β-B2O3 (Cmc21) by SCAN → energy relative to the P3121 structure -1.41 meV/atom